{"compound": "Li₂Si₂O₅", "space_group": "I4₁/a", "method": "PBE+D3(BJ)", "remark": "doubtful: it includes the strain energy of another functional's geometry", "formation enthalpy [eV/atom]": -2.59, "experiment": "Li2Si2O5 (phase not stated): formation enthalpy -2560.9 kJ/mol (single crystal, 298.15 K, solution calorimetry)"}
{"compound": "ZnCdGeO₄", "space_group": "Imma", "method": "PBE+D3(BJ)", "calculated lowest direct band-gap energy E_dir [eV]": 0.703}
{"compound": "HfWN2", "space_group": "P-6m2", "system": "+1.5% uniaxial strain along [1-100]", "method": "GGA-PBEsol", "cell volume per atom [Å³ per atom]": 10.9}
{"compound": "TiSiO4", "space_group": "I41md", "system": "on the lattice of GeSiO4", "method": "GGA-PBE", "lowest zone-center optical phonon frequency (negative if imaginary) [cm⁻¹]": 26.14, "orientationally averaged electronic relative permittivity εr,∞": 5.739, "polarization-averaged long-wavelength refractive index": 2.396}
{"compound": "SnTiS₄", "space_group": "Imma", "method": "LDA", "formation enthalpy [eV/atom]": -0.93}
{"compound": "MnCd₂SeTe₂", "space_group": "Imm2", "system": "-3% biaxial strain in the (001) plane, other dimensions held", "method": "LDA", "net magnetic moment μ [μB per atom]": 0.83}
{"compound": "ordered Hf₀.₅Zr₀.₅N", "space_group": "Fdd2", "method": "PET-MAD-S 1.6 (machine-learned potential)", "cell volume per atom [Å³ per atom]": 11.8}
{"compound": "LiNbO2", "space_group": "P63/mmc", "system": "at 3 GPa", "method": "mBJ", "hole conductivity effective mass (directional harmonic mean) [m_e]": 0.775}
{"compound": "V5MoN6", "space_group": "P-6m2", "method": "GGA-PBE", "remark": "doubtful: it includes the strain energy of another functional's geometry", "formation enthalpy [eV/atom]": -1.09}
{"compound": "ordered Sn₀.₇₅Si₀.₂₅Se₂", "space_group": "P3̄m1", "system": "-0.75% biaxial strain in the (0001) plane", "method": "PET-MAD-S 1.6+D3(BJ) (machine-learned potential)", "cell volume per atom [Å³ per atom]": 24.7}
{"compound": "HfZrO4", "space_group": "Cmmm", "method": "MACE-MPA-0+D3(BJ) (machine-learned potential)", "energy per atom referenced to the C2/m structure [meV atom⁻¹]": -4.32}
{"compound": "HgZn7Te8", "space_group": "Pm", "system": "+3% biaxial strain in the (010) plane, other dimensions held", "method": "PBE0@PBE", "calculated lowest direct band-gap energy E_dir [eV]": 1.960}